DFT results

| crystal | space group | method | result |
|---|---|---|---|
| tetragonal Pt2CuIn | I4/mmm | PBEsol | intrinsic (phonon-limited) resistivity along the easy transport direction at room temperature 2.62 μΩ cm; maximum-to-minimum directional resistivity ratio 1.70; phonon-limited electrical resistivity at 77 K from the Ziman formula 0.71 μΩ cm; temperature coefficient of the phonon-limited resistivity at room temperature 0.35 % per K; electron momentum relaxation time at room temperature (Drude model) 28.0 fs; PBEsol plasma energy 6.95 eV |
| tetragonal KGaAl | P4/nmm | PBEsol | intrinsic (phonon-limited) resistivity along the easy transport direction at room temperature 33.96 μΩ cm; maximum-to-minimum directional resistivity ratio 6.82; phonon-limited electrical resistivity at 77 K from the Ziman formula 9.67 μΩ cm; temperature coefficient of the phonon-limited resistivity at room temperature 0.35 % per K; electron momentum relaxation time at room temperature (Drude model) 5.5 fs; PBEsol plasma energy 4.34 eV |
| trigonal Y2BeZn2Si | P3m1 | PBEsol | intrinsic (phonon-limited) resistivity along the easy transport direction at room temperature 31.09 μΩ cm; maximum-to-minimum directional resistivity ratio 6.41; phonon-limited electrical resistivity at 77 K from the Ziman formula 6.29 μΩ cm; temperature coefficient of the phonon-limited resistivity at room temperature 0.38 % per K; electron momentum relaxation time at room temperature (Drude model) 13.2 fs; PBEsol plasma energy 2.93 eV |
| BaFe2Al6Si3 | P6/mmm | PBEsol | intrinsic (phonon-limited) resistivity along the easy transport direction at room temperature 31.35 μΩ cm; maximum-to-minimum directional resistivity ratio 1.50; phonon-limited electrical resistivity at 77 K from the Ziman formula 4.59 μΩ cm; temperature coefficient of the phonon-limited resistivity at room temperature 0.39 % per K; electron momentum relaxation time at room temperature (Drude model) 24.2 fs; PBEsol plasma energy 2.24 eV |
| orthorhombic LaNi2Rh2Si | Cmmm | PBEsol | intrinsic (phonon-limited) resistivity along the easy transport direction at room temperature 15.60 μΩ cm; maximum-to-minimum directional resistivity ratio 1.48; phonon-limited electrical resistivity at 77 K from the Ziman formula 3.24 μΩ cm; temperature coefficient of the phonon-limited resistivity at room temperature 0.36 % per K; electron momentum relaxation time at room temperature (Drude model) 11.8 fs; PBEsol plasma energy 4.66 eV |
| δ-AuSn | P6_3/mmc | PBEsol | intrinsic (phonon-limited) resistivity along the easy transport direction at room temperature 9.91 μΩ cm; maximum-to-minimum directional resistivity ratio 1.40; phonon-limited electrical resistivity at 77 K from the Ziman formula 2.48 μΩ cm; temperature coefficient of the phonon-limited resistivity at room temperature 0.34 % per K; electron momentum relaxation time at room temperature (Drude model) 8.3 fs; PBEsol plasma energy 7.35 eV |
| tetragonal LiBaAuSnAs | P4/nmm | PBEsol | intrinsic (phonon-limited) resistivity along the easy transport direction at room temperature 24.26 μΩ cm; maximum-to-minimum directional resistivity ratio 5.57; phonon-limited electrical resistivity at 77 K from the Ziman formula 6.83 μΩ cm; temperature coefficient of the phonon-limited resistivity at room temperature 0.35 % per K; electron momentum relaxation time at room temperature (Drude model) 10.3 fs; PBEsol plasma energy 3.76 eV |
| NaZn4Al | P-6m2 | PBEsol | intrinsic (phonon-limited) resistivity along the easy transport direction at room temperature 11.47 μΩ cm; maximum-to-minimum directional resistivity ratio 1.84; phonon-limited electrical resistivity at 77 K from the Ziman formula 3.22 μΩ cm; temperature coefficient of the phonon-limited resistivity at room temperature 0.351 % per K; electron momentum relaxation time at room temperature (Drude model) 7.3 fs; PBEsol plasma energy 6.37 eV |
| epsilon-Ti2N | P42/mnm | r2SCAN | intrinsic (phonon-limited) resistivity along the easy transport direction at room temperature 13.02 μΩ cm; maximum-to-minimum directional resistivity ratio 2.91; r2SCAN electron-phonon resistivity at 77 K in the Ziman approximation 1.48 μΩ cm; r2SCAN relative temperature coefficient of the electron-phonon resistivity, d(ln ρ)/dT, at room temperature 0.45 % per K; Drude relaxation time at room temperature (r2SCAN) 13.6 fs; r2SCAN plasma frequency 3.94 eV |
| MgGa2 | Imma | PBEsol | intrinsic (phonon-limited) resistivity along the easy transport direction at room temperature 15.55 μΩ cm; maximum-to-minimum directional resistivity ratio 1.53; phonon-limited electrical resistivity at 77 K from the Ziman formula 3.97 μΩ cm; temperature coefficient of the phonon-limited resistivity at room temperature 0.34 % per K; electron momentum relaxation time at room temperature (Drude model) 4.3 fs; PBEsol plasma energy 7.86 eV |
| cubic nickel hydride | Fm-3m | PBEsol | intrinsic (phonon-limited) resistivity along the easy transport direction at room temperature 4.18 μΩ cm; maximum-to-minimum directional resistivity ratio 1.00; phonon-limited electrical resistivity at 77 K from the Ziman formula 0.32 μΩ cm; temperature coefficient of the phonon-limited resistivity at room temperature 0.56 % per K; electron momentum relaxation time at room temperature (Drude model) 34.9 fs; PBEsol plasma energy 5.80 eV |
| orthorhombic ZrTi2O | Cmmm | PBEsol | intrinsic (phonon-limited) resistivity along the easy transport direction at room temperature 23.96 μΩ cm; maximum-to-minimum directional resistivity ratio 1.45; phonon-limited electrical resistivity at 77 K from the Ziman formula 2.65 μΩ cm; temperature coefficient of the phonon-limited resistivity at room temperature 0.40 % per K; electron momentum relaxation time at room temperature (Drude model) 12.8 fs; PBEsol plasma energy 3.69 eV |